Calculated properties

Q: What does optB88-vdW give for C8H7BrO2Ru (space group P-1) (remark: doubtful)?
A: The electron effective mass is 2.56 m_0.

Task: estimate the mBJ result for Hf1 O3 Zn1 (space group R$\bar{3}$, No. 148) (at 6 GPa).
Answer: electron effective mass 2.20 m_0

Task: estimate the HSE06 hybrid DFT result for Be1 Ge2 Mg1 P4 (space group I$\bar{4}$, No. 82).
Answer: electron effective mass 0.44 m_0

Task: estimate the HSE06 hybrid DFT result for Ag1 F6 Ru1 (space group R$\bar{3}$, No. 148) (+2.4% uniaxial strain along [0001]) (remark: doubtful).
Answer: electron effective mass 4.22 m_0

Task: estimate the r2SCAN meta-GGA result for Ga2Al4P3Sb3 (space group P-4m2) (-1.2% biaxial strain in the (001) plane) (remark: doubtful).
Answer: electron effective mass 0.19 m_0

Q: What does PBEsol+D3 give for C6H4S4 (space group P-1) (at 4.5 GPa) (remark: doubtful: the result may have an error that comes from the set-up or the analysis)?
A: The electron effective mass is 1.82 m_0.

Task: estimate the r2SCAN meta-GGA result for In1 Lu5 N6 (space group C2/m, No. 12).
Answer: electron effective mass 0.28 m_0

Task: estimate the LAK result for Be2Ag4SiGeS8 (space group Amm2).
Answer: electron effective mass 0.36 m_0

Q: What does TASK give for C$_{6}$H$_{18}$Cl$_{4}$P$_{2}$Si (space group P2$_{1}$/c, No. 14) (at 2 GPa) (remark: doubtful)?
A: The electron effective mass is 2.15 m_0.

Q: What does r2SCAN meta-GGA give for As1 K2 O4 Y1 (space group P2/m, No. 10) (remark: doubtful)?
A: The electron effective mass is 0.57 m_0.

Task: estimate the r²SCAN+rVV10 result for C$_{10}$H$_{6}$Se$_{2}$ (space group P$\bar{1}$, No. 2) (at 1.5 GPa).
Answer: electron effective mass 1.14 m_0

Task: estimate the HSE06 hybrid DFT result for tetragonal scheelite BiVO4 (space group I41/a) (-3% uniaxial strain along [001], other dimensions held).
Answer: electron effective mass 1.06 m_0

Q: What does HSE06+D3 give for C$_{4}$H$_{3}$N$_{3}$ (space group Pc, No. 7) (remark: doubtful)?
A: The electron effective mass is 2.78 m_0.

Task: estimate the r2SCAN meta-GGA result for cubic perovskite KTaO$_{3}$.
Answer: electron effective mass 0.42 m_0
When KTaO3 (Pm-3m) is measured, the electron mass is 0.5 m_e (density-of-states, degenerate n-type, Schottky barrier tunnelling).

Task: estimate the rVV10 result for C$_{5}$H$_{5}$BO$_{4}$ (space group P2$_{1}$/c, No. 14) (-1.2% biaxial strain in the (001) plane).
Answer: electron effective mass 5.04 m_0

Q: What does r²SCAN-L give for SiH3Br (space group Cmc21)?
A: The electron effective mass is 0.71 m_0.

Task: estimate the PBEsol+U result for Li1 O2 Y1 (space group P6$_{3}$/mmc, No. 194).
Answer: electron effective mass 0.49 m_0

Q: What does DFT (PBEsol) give for Cd1 Pb5 S8 Sn2 (space group Cm, No. 8) (remark: doubtful: the gap is so narrow that the bands may be inverted)?
A: The electron effective mass is 0.19 m_0.

Q: What does r2SCAN meta-GGA give for Al2 Cd1 O4 (space group P$\bar{4}$2m, No. 111)?
A: The electron effective mass is 0.37 m_0.

Q: What does DFT (PBEsol) give for As1 Be1 K4 P1 (space group R3m, No. 160)?
A: The electron effective mass is 0.28 m_0.

Q: What does DFT (PBEsol) give for Cl1 F5 K3 Rh1 (space group Cm, No. 8) (remark: doubtful)?
A: The electron effective mass is 3.56 m_0.

Task: estimate the DFT-LDA result for Ruddlesden-Popper Sr$_{2}$TiO$_{4}$ (space group I4/mmm, No. 139) (remark: doubtful).
Answer: electron effective mass 0.59 m_0

Task: estimate the rMGGAC result for ordered Li$_{4}$Sn$_{0.5}$Ge$_{0.5}$O$_{4}$ (space group Amm2, No. 38).
Answer: electron effective mass 0.65 m_0

Task: estimate the r2SCAN meta-GGA result for ordered Mg$_{0.25}$Cd$_{0.75}$Se$_{0.5}$Te$_{0.5}$ (space group Cmm2, No. 35).
Answer: electron effective mass 0.13 m_0